At the WC level, the (11-20) surface of ScAl2 (space group P6/mmm) (11.1 Å film) (remark: doubtful: it includes the strain energy of another functional's geometry) shows a surface energy γ of 1.38 J/m2. At the PET-OMat-S+D3(BJ) (machine-learned potential) level, the (100) facet of NbNaK2Se4 (space group I-42m) (t_film = 8.0 Å) (remark: doubtful: the cells may differ in a second way, such as a distortion that only some of them made, so their differences needn't come from the stated change) shows a surface energy γ of 0.32 J/m2. According to MACE-MPA-0 (machine-learned potential), the (010) surface of HfW3C4 (space group C2/m) (7.8 Å film) has a surface energy γ of 2.28 J/m2. According to PET-MAD-S 1.6 (machine-learned potential), the (001) surface of LaYGe3 (space group Cmcm) (8.0 Å film) has a surface energy γ of 0.94 J/m2. At the r2SCAN meta-GGA level, the (100) surface of RhPd3 (space group I4/mmm) (7.7 Å film) (remark: doubtful: it includes the strain energy of another functional's geometry) shows a surface energy γ of 1.93 J/m2. At the optB88-vdW level, the (110) facet of AgAuSb (space group F-43m) (t_film = 9.1 Å) (remark: doubtful: it includes the strain energy of another functional's geometry) shows a surface energy γ of 0.70 J/m2. According to r2SCAN meta-GGA, the (001) facet of WMg3O6 (space group P2_1/c) (t_film = 11.3 Å) has a surface energy γ of 1.32 J/m2. At the HSEsol level, the (110) facet of Al5Ni2CoRu2 (space group P4mm) (t_film = 6.2 Å) (remark: doubtful: it includes the strain energy of another functional's geometry) shows a surface energy γ of 2.40 J/m2. At the vdW-DF-cx level, the (100) facet of GaNi2Y2 (space group Immm) (t_film = 4.1 Å) (remark: doubtful: it includes the strain energy of another functional's geometry) shows a surface energy γ of 1.73 J/m2. At the HSE06 hybrid DFT level, the (11-20) facet of AlBNP (space group P3m1) (t_film = 9.5 Å) shows a surface energy γ of 1.38 J/m2. According to rev-vdW-DF2, the (11-20) surface of HgZn3S3Se (space group R3m) (9.8 Å film) (remark: doubtful: it includes the strain energy of another functional's geometry) has a surface energy γ of 0.44 J/m2. At the r2SCAN+D3(BJ) level, the (101) surface of V4SiSb2 (space group I4/mcm) (10.5 Å film) (remark: doubtful: it includes the strain energy of another functional's geometry) shows a surface energy γ of 2.04 J/m2.